Simulation summary

According to PBEsol, a neutral P interstitial in WP in P-6m2 (36-atom cell) has a density of states within about 0.4 eV of the Fermi level of 0.409 states/eV per atom.
At the HSEsol level, a (112̄0)-oriented surface of ordered Cs₀.₅Na₀.₅F in R3̄m, #166 (9.5 Å thin film) shows a calculated band gap of 6.00 eV.
According to r2SCAN, a neutral Se-on-Fe antisite in marcasite-type FeSe2 in Pnnm (24-atom cell) has a net spin moment of the cell of 2 μB and a largest spin moment on one atom of 0.452 μB.
At the LDA level, the hafnium niobium nitride HfNbN₂ in P3̄m1, #164 shows a volume of 10.7 Å³ per atom.
According to PET-MAD-S 1.6+D3(BJ) (machine-learned potential), a 2D slab of BiSbSeTe₂ in R3m, #160 (1L nanosheet) has a formation energy of -0.22 eV per atom.
At the AM05 level, the point defect V_As (q = 0) (site 5 of 5) in InAl₅PAs₅ in Cm, #8 (36-site supercell, all Δμ = 0 relative to the elemental phases) (remark: doubtful: it includes the strain energy of another functional's geometry) shows a formation energy of 3.34 eV.
According to PBE, a (001) surface slab of W₂Mo₅ intermetallic (~10 Å thick ({411} of the parent cubic lattice)) has a work function of 3.83 eV.
At the LDA level, TaNbRu2 in P4/mmm shows a density of states within about 0.2 eV of the Fermi level of 0.909 states/eV per atom.
At the r2SCAN level, a (001)-oriented surface of MoOSe in P2₁3, #198 (5.6 Å thin film) (remark: doubtful: the cells may differ in a second way, such as a distortion that only some of them made, so their differences needn't come from the stated change) shows an electron affinity of 4.69 eV.
According to PBE, the (11-20) surface of CoFe in P-6m2 (7.4 Å film) (remark: doubtful) has a work function of 4.55 eV.
At the HSE06@PBE level, a (100)-oriented surface of zirconia in Pca2₁, #29 (10.6 Å thin film) shows an electron affinity of 2.65 eV. In experiments on ZrO2 (phase not stated), the electron affinity is 2.07 eV.
According to r2SCAN, Heusler LiPd₂Ga has a calculated band gap of 0.00 eV.